Calculations on InGaAl2N4 (P3m1) with GW (G0W0 from PBE) yield a calculated smallest direct gap of 2.155 eV.

Calculations on LuBiAl2O6 (P4/mmm) with r2SCAN meta-GGA yield a calculated smallest direct gap of 3.288 eV.

With GW (G0W0 from PBE), we obtain for hexagonal GeO2 a calculated smallest direct gap of 5.998 eV. Experimentally, GeO2 (P3121) has a band gap of 6.6 eV (hexagonal, quartz type).

Calculations on SrAl2TiO6 (P4/mmm) with HSE03 yield a calculated smallest direct gap of 1.498 eV.

With DFT (PBE), we obtain for ScInGaAlO6 (R3) a calculated smallest direct gap of 3.177 eV.

Calculations on SnSi3O8 (C2/m) (-2% biaxial strain in the (010) plane) with DFT (PBEsol) yield a calculated smallest direct gap of 3.549 eV.

Calculations on Cu2InScO4 (P2/m) (on the lattice of Cu2InAlO4) with DFT (PBEsol) yield a calculated smallest direct gap of 1.711 eV.

With HSE06@PBE, we obtain for K2N2O3S3 (Pm) a calculated smallest direct gap of 2.204 eV.

With GW (G0W0 from PBE), we obtain for Li5PS4Cl2 (Amm2) (-0.75% uniaxial strain along [010]) a calculated smallest direct gap of 4.724 eV.

With HSE06@PBE, we obtain for Ga8Se5S3 (Pm) a calculated smallest direct gap of 1.872 eV.

Calculations on wurtzite AlN (P63mc) (+2.4% uniaxial strain along [11-20], other dimensions held) with GW (G0W0 from LDA) yield a calculated smallest direct gap of 5.532 eV. As measured, unstrained AlN (wurtzite, P63mc) has a band gap of 6.2 eV (300 K, direct).

With r2SCAN meta-GGA, we obtain for Au2ZnSiS4 (I-42m) a calculated smallest direct gap of 0.773 eV.